Simulation summary

Compound, Functional, Remark, Solute segregation energy from the preferred site in bulk gold (negative for binding) [eV]
Cl grain-boundary diffusion in fcc Au along the Σ5 (210)[001] symmetric tilt boundary, PBEsol, the same calculation in r2SCAN missed its lab check, -0.89